{"formula": "La6Ir3Te", "sg": "P21/m", "xc": "r2SCAN+rVV10", "magnetic moment [μB per atom]": 0.00}
{"formula": "HfSe2", "sg": "Fd-3m", "case": "(100) slab", "xc": "PET-MAD, on structures that it relaxed and DFT didn't", "remark": "on (100), nearest to Hf and Se", "barrier to splitting gaseous H2 by a learned potential, which relaxed the structures [eV]": 0.72, "barrier to splitting adsorbed H2 by a learned potential, which relaxed the structures [eV]": 0.89, "transition-state energy for splitting H2 by a learned potential, which relaxed the structures [eV]": 0.72, "energy of H2's fragments side by side by a learned potential, which relaxed the structures [eV]": 0.70}
{"formula": "Ti2Zn2In", "sg": "P4/m", "xc": "r2SCAN+rVV10", "formation energy [eV per atom]": -0.20}
{"formula": "Li2WO3(TeO3)", "sg": "P2_1/c", "xc": "r2SCAN+rVV10", "formation energy [eV per atom]": -2.05}
{"formula": "SrMg2N2", "sg": "P-3m1", "xc": "HSE06", "theoretical band gap [eV]": 2.93}
{"formula": "Ba2CaO3", "sg": "P-3m1", "case": "interstitial O", "xc": "the study of a defect (r2SCAN, against HSE06's band edges)", "defect's formation energy in mid-gap, under the growth that favours it [eV]": 1.04, "interstitial's formation energy in mid-gap, from its element [eV]": -0.06}
{"formula": "In4Sb3Se", "sg": "I-42m", "xc": "r2SCAN+rVV10", "density [g/cm³]": 5.44, "energy above competing phases [meV/atom]": 103, "cohesive energy [eV/atom]": 2.92, "states at Fermi level [per eV per atom]": 0.26}
{"formula": "Rb2PtTe2", "sg": "Immm", "xc": "HSE06", "theoretical band gap [eV]": 1.70}
{"formula": "Ba3MoO6", "sg": "P21/c", "xc": "r2SCANh", "theoretical band gap [eV]": 3.37}
{"formula": "TlErTe2", "sg": "R-3m", "xc": "r2SCAN+rVV10", "formation energy [eV per atom]": -1.22}
{"formula": "SrLaO2(O2)", "sg": "Cm", "xc": "r2SCAN+rVV10", "shear modulus [GPa]": 28, "Young's modulus [GPa]": 75}
{"formula": "CaV3O5", "sg": "Cmcm", "xc": "r2SCAN", "magnetic moment [μB per atom]": 0.00}
{"formula": "GaVO4", "sg": "I-4", "xc": "r2SCAN", "shear modulus [GPa]": 10, "Young's modulus [GPa]": 22}
{"formula": "KC3O4N3", "sg": "C2/c", "xc": "r2SCAN+rVV10", "magnetic moment [μB per atom]": 0.00}
{"formula": "kyawthuite (BiSbO4)", "sg": "C2/c", "case": "(111) surface", "xc": "r2SCAN", "surface energy [J/m²]": 0.93}
{"formula": "Tl2S3", "sg": "R-3m", "xc": "r2SCAN+rVV10", "density [g/cm³]": 7.22, "energy above competing phases [meV/atom]": 125, "cohesive energy [eV/atom]": 2.93}